Simulation summary

## TiWCoPt in Pmmm, No. 47, Ti-site Sc (ScTi), 1 in 8
r2SCAN+SOC results
remark: doubtful: it includes the strain energy of another functional's geometry
substitution energy: 0.72 eV

## tetradymite-type Sb2SeTe2 in R-3m, No. 166, Se-site S (SSe), 1 in 13
r2SCAN+D3(BJ)+SOC results
remark: doubtful: it includes the strain energy of another functional's geometry
substitution energy: -0.03 eV

## Ge6SSeTe4 in P3m1, No. 156, S-site P (PS), 1 in 4
MACE-MPA-0 (machine-learned potential) results
remark: doubtful: it includes the strain energy of another functional's geometry
substitution energy: 0.82 eV

## MgZn7Se2Te6 in Cm, B substituting for Zn (site 6 of 7), 1 in 14
PBEsol results
remark: doubtful: it relaxed to a cell whose proportions differ from the given one's by over 8%
substitution energy: 3.29 eV

## MnFeCo3Ni3 in Pmmm, No. 47, Mn-site vanadium, 1 in 4
rMS-RPBEl results
remark: doubtful: it includes the strain energy of another functional's geometry
substitution energy: -0.38 eV

## stannite Cu2ZnGeS4 in I-42m, No. 121, Cu-site Ga (GaCu), 1 in 10
r2SCAN+D3(BJ)-ATM+SOC results
remark: doubtful: it includes the strain energy of another functional's geometry
substitution energy: 1.69 eV

## VFe4Ga3 in I4/mmm, No. 139, Ga-site Cd (Cd_Ga) (site 2 of 2), 1 in 15
r²SCAN results
remark: doubtful: it includes the strain energy of another functional's geometry
substitution energy: 1.37 eV

## ordered Cd0.5Zn0.5S in Cm, No. 8, Cd-site Bi (BiCd) (site 1 of 2), 1 in 8
r2SCAN+rVV10 results
substitution energy: 2.54 eV

## In6N4PAs in P3m1, O substituting for N (site 3 of 4), 1 in 12
MACE-MPA-0 (machine-learned potential) results
substitution energy: -2.74 eV

## antiperovskite Sc3InN in Pm-3m, Sr substituting for In, 1 in 8
r²SCAN results
substitution energy: 6.40 eV

## BaAu2P4 in Fddd, No. 70, P-site Pb (PbP), 1 in 16
r2SCAN+rVV10 results
substitution energy: 1.49 eV

## MoCo3Si4 in R3, No. 146, Si-site Al (AlSi) (next to 6 Co, 1 Mo and 6 Si), 1 in 16
MACE-MPA-0 (machine-learned potential) results
substitution energy: 0.11 eV

## Ca2CuO3 in Immm, No. 71, Cu-site P (PCu), 1 in 5
LDA results
remark: doubtful: it includes the strain energy of another functional's geometry
substitution energy: -1.60 eV

## HfZrS3Te in P2/m, Sb substituting for Hf (4-fold site), 1 in 4
r2SCAN+D3(BJ) results
substitution energy: 4.33 eV

## TlGeI3 in Pnma, Mg substituting for Tl, 1 in 8
optPBE-vdW results
substitution energy: 0.61 eV

## MgHf2C in R3m, No. 160, C-site Si (SiC), 1 in 7
r2SCAN+SOC results
remark: doubtful: it includes the strain energy of another functional's geometry
substitution energy: 2.69 eV